Simulation summary

Compound, Case, Functional, Remark, Thermochemical reaction threshold ΔE(0 K) [eV]
gas-phase electron-impact dissociative ionization GeFCl + e⁻ → Cl⁺ + GeF + 2e⁻, -, ωB97M-V//ωB97X-D3(BJ), not checked against measurements, 17.21
electron-impact dissociative attachment of CHF2 gas forming CHF and F⁻, -, B2GP-PLYP-D3(BJ)//ωB97X-D3(BJ), not checked against measurements, 1.55
gas-phase electron-impact dissociative ionization MoCl5(OH) + e⁻ → Cl⁺ + MoCl4(OH) + 2e⁻, -, PBE0-D3(BJ)//ωB97X-D3(BJ), not checked against measurements, 14.26
gas-phase electron-impact dissociative ionization CrOBr + e⁻ → Br⁺ + CrO + 2e⁻, -, PBE0-D3(BJ)//ωB97X-D3(BJ), not checked against measurements, 15.40
gas-phase dissociative ionization e⁻ + Ru(MeCp) → Ru + MeCp⁺ + 2 e⁻, -, ωB97M-V//ωB97X-D3(BJ), not checked against measurements; an atom's spin-orbit lowering may be too small; a ground state's spin is unsure, 11.26
electron-impact fragmentation of WSCl2 gas into the cation WCl2⁺ and the atomic anion S⁻, -, B2GP-PLYP-D3(BJ)//ωB97X-D3(BJ), not checked against measurements; a ground state's spin is unsure, 11.68
gas-phase ion-pair formation e⁻ + AlF3(NCMe) → AlF3⁻ + MeCN⁺ + e⁻, NCMe: acetonitrile, B2GP-PLYP-D3(BJ)//ωB97X-D3(BJ), not checked against measurements, 12.51
gas-phase DI channel e⁻ + NCl2Br → 2e⁻ + NClBr⁺ + Cl, -, B2GP-PLYP-D3(BJ)//ωB97X-D3(BJ), not checked against measurements, 11.20
gas-phase dissociative ionization e⁻ + PMe2(iPr) → PMe2⁺ + iPr + 2 e⁻, -, B2GP-PLYP-D3(BJ)//ωB97X-D3(BJ), not checked against measurements, 10.75
electron-impact fragmentation of CFBr2 gas into the cation CFBr⁺ and the atomic anion Br⁻, -, ωB97M-V//ωB97X-D3(BJ), not checked against measurements, 8.41
the gas-phase dissociative electron attachment e⁻ + NiCp(allyl) → Ni(allyl) + Cp⁻, -, ωB97M-V//ωB97X-D3(BJ), not checked against measurements, 1.96
gas-phase reaction e + Co(NH2)2 → NH2⁺ + Co(NH2) + 2e, -, r2SCAN-D4//ωB97X-D3(BJ), not checked against measurements, 14.53
gas-phase electron-impact dissociative ionization CrI2 + e⁻ → I⁺ + CrI + 2e⁻, -, B2GP-PLYP-D3(BJ)//ωB97X-D3(BJ), "not checked against measurements; includes a large, rough spin-orbit shift", 12.64
electron-impact dissociative attachment of Mg(CF3)Cl gas forming Mg(CF3) and Cl⁻, -, CCSD(T)//ωB97X-D3(BJ), not checked against measurements, 1.23
gas-phase dissociative ionization e⁻ + ReO3Me → ReO3 + CH3⁺ + 2 e⁻, -, CCSD(T)//ωB97X-D3(BJ), not checked against measurements, 13.23
the gas-phase dissociative ionization e⁻ + OsOCl4 → OsCl4 + O⁺ + 2 e⁻, -, ωB97M-V//ωB97X-D3(BJ), not checked against measurements; a ground state's spin is unsure, 18.25